We ran transition-state theory on r²SCAN+rVV10 on the reaction HfCp(NMe2)3 → Hf(C5H5)(NMe2)2* + NMe2* (HfCp(NMe2)3 = (cyclopentadienyl)tris(dimethylamido)hafnium) on W(110)-(2×1)-O (0.5 ML, threefold hollow sites) (1.13 nm² surface unit cell, gas-phase pressure of 10 Pa) (remark: this method missed its lab check on sticking probabilities; crowded by its periodic images; no saddle was found) and found that its log10 of the forward rate per site in s⁻¹, ignoring the reverse reaction (250 °C) is 4.1.

When the reaction O-H* + Mo(C6H6)2 → O-Mo(C6H6)(C6H6·H)* at a full inhibitor layer of bis(dimethylamino)dimethylsilane (bound by SiMe2(NMe2)2 + H* → SiC4H12N* + C2H7N; 2.1 per nm²), less one molecule per cell, on amorphous SiO₂ with 4.1 OH/nm² (1.45 nm² surface unit cell, gas-phase pressure of 10 Pa) is calculated with transition-state theory on rev-vdW-DF2//r²SCAN+rVV10 (remark: not checked against measurements; a spectator ligand has slipped on or left its metal; a structure isn't fully relaxed; one patch of a glass that a learned potential made; the reference layer relaxed to a lower form; the slab has a lower form; with estimated vibrations), the log10 of the forward rate per site in s⁻¹, ignoring the reverse reaction (250 °C) is -13.0.